{"formula": "Ba5V5O14", "sg": "C2/m", "xc": "r²SCAN+U", "bulk over shear modulus": 2.38, "longitudinal sound speed [km/s]": 5.25, "transverse sound speed [km/s]": 2.73, "mean sound speed [km/s]": 3.05, "Debye temperature [K]": 372, "minimum lattice thermal conductivity [W/(m K)]": 1.0}
{"formula": "P2 Pr1 Rh2", "sg": "#129", "xc": "r2SCAN meta-GGA", "remark": "metallic, and in good metals electrons carry most of the heat", "bulk over shear modulus": 2.25, "longitudinal sound speed [km/s]": 5.71, "transverse sound speed [km/s]": 3.02, "mean sound speed [km/s]": 3.37, "Debye temperature [K]": 393, "minimum lattice thermal conductivity [W/(m K)]": 1.0}
{"formula": "Hf3 Pd4", "sg": "#148", "xc": "r2SCAN meta-GGA", "remark": "metallic, and in good metals electrons carry most of the heat", "bulk over shear modulus": 4.97, "longitudinal sound speed [km/s]": 4.08, "transverse sound speed [km/s]": 1.62, "mean sound speed [km/s]": 1.84, "Debye temperature [K]": 211, "minimum lattice thermal conductivity [W/(m K)]": 0.60}
{"formula": "C2 Ca1 Cr1 O6", "sg": "#2", "xc": "r²SCAN+U", "bulk over shear modulus": 2.37, "longitudinal sound speed [km/s]": 6.48, "transverse sound speed [km/s]": 3.37, "mean sound speed [km/s]": 3.77, "Debye temperature [K]": 501, "minimum lattice thermal conductivity [W/(m K)]": 1.5}
{"formula": "La2AuGa3", "sg": "Pmm2", "xc": "r2SCAN meta-GGA", "remark": "metallic, and in good metals electrons carry most of the heat", "bulk over shear modulus": 2.32, "longitudinal sound speed [km/s]": 3.81, "transverse sound speed [km/s]": 1.99, "mean sound speed [km/s]": 2.23, "Debye temperature [K]": 229, "minimum lattice thermal conductivity [W/(m K)]": 0.52}
{"formula": "Bi6 Pd2 Pt1", "sg": "#162", "xc": "r²SCAN+rVV10", "remark": "metallic, and in good metals electrons carry most of the heat", "bulk over shear modulus": 3.29, "longitudinal sound speed [km/s]": 3.17, "transverse sound speed [km/s]": 1.48, "mean sound speed [km/s]": 1.66, "Debye temperature [K]": 166, "minimum lattice thermal conductivity [W/(m K)]": 0.38}
{"formula": "pseudocubic Si₃P₄", "sg": "#215", "xc": "r2SCAN meta-GGA", "bulk over shear modulus": 1.27, "longitudinal sound speed [km/s]": 7.81, "transverse sound speed [km/s]": 4.84, "mean sound speed [km/s]": 5.33, "Debye temperature [K]": 598, "minimum lattice thermal conductivity [W/(m K)]": 1.4}
{"formula": "In3 La1 Te4", "sg": "#166", "xc": "r²SCAN+rVV10", "remark": "metallic, and in good metals electrons carry most of the heat", "bulk over shear modulus": 2.62, "longitudinal sound speed [km/s]": 2.95, "transverse sound speed [km/s]": 1.48, "mean sound speed [km/s]": 1.66, "Debye temperature [K]": 154, "minimum lattice thermal conductivity [W/(m K)]": 0.32}
{"formula": "Mn1 O9 Sb2 Sr3", "sg": "#164", "xc": "r²SCAN+U", "bulk over shear modulus": 1.95, "longitudinal sound speed [km/s]": 6.45, "transverse sound speed [km/s]": 3.56, "mean sound speed [km/s]": 3.96, "Debye temperature [K]": 500, "minimum lattice thermal conductivity [W/(m K)]": 1.4}
{"formula": "Co2 La3 Ni4", "sg": "#12", "xc": "r2SCAN meta-GGA", "remark": "metallic, and in good metals electrons carry most of the heat", "bulk over shear modulus": 2.95, "longitudinal sound speed [km/s]": 4.15, "transverse sound speed [km/s]": 2.01, "mean sound speed [km/s]": 2.25, "Debye temperature [K]": 250, "minimum lattice thermal conductivity [W/(m K)]": 0.63}
{"formula": "Mn1 Ni4 Sb1", "sg": "#12", "xc": "r2SCAN meta-GGA", "remark": "metallic, and in good metals electrons carry most of the heat", "bulk over shear modulus": 2.49, "longitudinal sound speed [km/s]": 5.30, "transverse sound speed [km/s]": 2.71, "mean sound speed [km/s]": 3.04, "Debye temperature [K]": 390, "minimum lattice thermal conductivity [W/(m K)]": 1.1}
{"formula": "Zr3Ta3N", "sg": "Fd-3m", "xc": "r2SCAN meta-GGA", "remark": "metallic, and in good metals electrons carry most of the heat", "bulk over shear modulus": 2.87, "longitudinal sound speed [km/s]": 4.63, "transverse sound speed [km/s]": 2.26, "mean sound speed [km/s]": 2.53, "Debye temperature [K]": 288, "minimum lattice thermal conductivity [W/(m K)]": 0.74}
{"formula": "Ba2PtO3", "sg": "Immm", "xc": "r2SCAN meta-GGA", "bulk over shear modulus": 2.04, "longitudinal sound speed [km/s]": 4.53, "transverse sound speed [km/s]": 2.47, "mean sound speed [km/s]": 2.75, "Debye temperature [K]": 315, "minimum lattice thermal conductivity [W/(m K)]": 0.78}
{"formula": "Ca3 La1 Rh1", "sg": "#12", "xc": "r2SCAN meta-GGA", "remark": "metallic, and in good metals electrons carry most of the heat", "bulk over shear modulus": 1.94, "longitudinal sound speed [km/s]": 3.50, "transverse sound speed [km/s]": 1.93, "mean sound speed [km/s]": 2.15, "Debye temperature [K]": 196, "minimum lattice thermal conductivity [W/(m K)]": 0.38}
{"formula": "Al2 Cu4 Sr1 Zr1", "sg": "#187", "xc": "r2SCAN meta-GGA", "remark": "metallic, and in good metals electrons carry most of the heat", "bulk over shear modulus": 1.78, "longitudinal sound speed [km/s]": 4.86, "transverse sound speed [km/s]": 2.75, "mean sound speed [km/s]": 3.06, "Debye temperature [K]": 349, "minimum lattice thermal conductivity [W/(m K)]": 0.84}
{"formula": "Cu2 F6 Ni1", "sg": "#12", "xc": "r²SCAN+U", "bulk over shear modulus": 2.69, "longitudinal sound speed [km/s]": 5.36, "transverse sound speed [km/s]": 2.67, "mean sound speed [km/s]": 3.00, "Debye temperature [K]": 399, "minimum lattice thermal conductivity [W/(m K)]": 1.2}
{"formula": "MnPd14Sb", "sg": "P4/mmm", "xc": "r2SCAN meta-GGA", "remark": "metallic, and in good metals electrons carry most of the heat", "bulk over shear modulus": 3.89, "longitudinal sound speed [km/s]": 4.55, "transverse sound speed [km/s]": 1.99, "mean sound speed [km/s]": 2.25, "Debye temperature [K]": 270, "minimum lattice thermal conductivity [W/(m K)]": 0.77}
{"formula": "C₃H₈Cl₅N₂NaO₂Os", "sg": "#2", "xc": "r²SCAN+rVV10", "bulk over shear modulus": 2.42, "longitudinal sound speed [km/s]": 3.04, "transverse sound speed [km/s]": 1.57, "mean sound speed [km/s]": 1.76, "Debye temperature [K]": 222, "minimum lattice thermal conductivity [W/(m K)]": 0.62}
{"formula": "Ba1 In1 Ir1", "sg": "#12", "xc": "r2SCAN meta-GGA", "remark": "metallic, and in good metals electrons carry most of the heat", "bulk over shear modulus": 1.99, "longitudinal sound speed [km/s]": 2.91, "transverse sound speed [km/s]": 1.60, "mean sound speed [km/s]": 1.78, "Debye temperature [K]": 173, "minimum lattice thermal conductivity [W/(m K)]": 0.36}
{"formula": "Cr1 Cu1 Ga2 Ir4", "sg": "#123", "xc": "r2SCAN meta-GGA", "remark": "metallic, and in good metals electrons carry most of the heat", "bulk over shear modulus": 2.44, "longitudinal sound speed [km/s]": 5.00, "transverse sound speed [km/s]": 2.57, "mean sound speed [km/s]": 2.88, "Debye temperature [K]": 361, "minimum lattice thermal conductivity [W/(m K)]": 1.0}
{"formula": "Co4 Cu1 Ni1 S8", "sg": "#216", "xc": "r2SCAN meta-GGA", "remark": "metallic, and in good metals electrons carry most of the heat", "bulk over shear modulus": 2.26, "longitudinal sound speed [km/s]": 5.93, "transverse sound speed [km/s]": 3.13, "mean sound speed [km/s]": 3.50, "Debye temperature [K]": 424, "minimum lattice thermal conductivity [W/(m K)]": 1.1}
{"formula": "Cs2 O4 Ru1", "sg": "#62", "xc": "r2SCAN meta-GGA", "bulk over shear modulus": 2.27, "longitudinal sound speed [km/s]": 2.84, "transverse sound speed [km/s]": 1.50, "mean sound speed [km/s]": 1.67, "Debye temperature [K]": 176, "minimum lattice thermal conductivity [W/(m K)]": 0.41}
{"formula": "LaPt3Al2", "sg": "P6/mmm", "xc": "r2SCAN meta-GGA", "remark": "metallic, and in good metals electrons carry most of the heat", "bulk over shear modulus": 1.95, "longitudinal sound speed [km/s]": 4.75, "transverse sound speed [km/s]": 2.62, "mean sound speed [km/s]": 2.92, "Debye temperature [K]": 331, "minimum lattice thermal conductivity [W/(m K)]": 0.80}
{"formula": "IrPtZn2", "sg": "P4/mmm", "xc": "r2SCAN meta-GGA", "remark": "metallic, and in good metals electrons carry most of the heat", "bulk over shear modulus": 2.84, "longitudinal sound speed [km/s]": 4.50, "transverse sound speed [km/s]": 2.20, "mean sound speed [km/s]": 2.48, "Debye temperature [K]": 307, "minimum lattice thermal conductivity [W/(m K)]": 0.86}
{"formula": "Ni2MnV3(PO4)6", "sg": "P1", "xc": "r²SCAN+U", "bulk over shear modulus": 2.75, "longitudinal sound speed [km/s]": 7.89, "transverse sound speed [km/s]": 3.91, "mean sound speed [km/s]": 4.38, "Debye temperature [K]": 573, "minimum lattice thermal conductivity [W/(m K)]": 1.7}
{"formula": "Au6 Mn1 Sn1", "sg": "#12", "xc": "r2SCAN meta-GGA", "remark": "metallic, and in good metals electrons carry most of the heat", "bulk over shear modulus": 6.66, "longitudinal sound speed [km/s]": 3.08, "transverse sound speed [km/s]": 1.09, "mean sound speed [km/s]": 1.24, "Debye temperature [K]": 141, "minimum lattice thermal conductivity [W/(m K)]": 0.43}
{"formula": "Pt6ZnSb", "sg": "Fm-3m", "xc": "r2SCAN meta-GGA", "remark": "metallic, and in good metals electrons carry most of the heat", "bulk over shear modulus": 3.74, "longitudinal sound speed [km/s]": 4.11, "transverse sound speed [km/s]": 1.83, "mean sound speed [km/s]": 2.06, "Debye temperature [K]": 245, "minimum lattice thermal conductivity [W/(m K)]": 0.69}
{"formula": "Ag2 Cs3 I7", "sg": "#139", "xc": "r²SCAN+rVV10", "remark": "metallic, and in good metals electrons carry most of the heat", "bulk over shear modulus": 3.96, "longitudinal sound speed [km/s]": 2.29, "transverse sound speed [km/s]": 1.00, "mean sound speed [km/s]": 1.12, "Debye temperature [K]": 97, "minimum lattice thermal conductivity [W/(m K)]": 0.20}
{"formula": "tetragonal LaOCl", "sg": "#129", "xc": "r2SCAN meta-GGA", "bulk over shear modulus": 2.04, "longitudinal sound speed [km/s]": 4.85, "transverse sound speed [km/s]": 2.64, "mean sound speed [km/s]": 2.95, "Debye temperature [K]": 325, "minimum lattice thermal conductivity [W/(m K)]": 0.77}
{"formula": "Fe3CuSb12", "sg": "R-3", "xc": "r2SCAN meta-GGA", "remark": "metallic, and in good metals electrons carry most of the heat", "bulk over shear modulus": 1.45, "longitudinal sound speed [km/s]": 4.58, "transverse sound speed [km/s]": 2.74, "mean sound speed [km/s]": 3.03, "Debye temperature [K]": 313, "minimum lattice thermal conductivity [W/(m K)]": 0.67}
{"formula": "Mn2 Ni3 P1", "sg": "#166", "xc": "r2SCAN meta-GGA", "remark": "metallic, and in good metals electrons carry most of the heat", "bulk over shear modulus": 1.65, "longitudinal sound speed [km/s]": 6.40, "transverse sound speed [km/s]": 3.70, "mean sound speed [km/s]": 4.11, "Debye temperature [K]": 538, "minimum lattice thermal conductivity [W/(m K)]": 1.5}
{"formula": "Al1 Co2 Zr2", "sg": "#71", "xc": "r2SCAN meta-GGA", "remark": "metallic, and in good metals electrons carry most of the heat", "bulk over shear modulus": 2.79, "longitudinal sound speed [km/s]": 5.50, "transverse sound speed [km/s]": 2.71, "mean sound speed [km/s]": 3.04, "Debye temperature [K]": 360, "minimum lattice thermal conductivity [W/(m K)]": 0.96}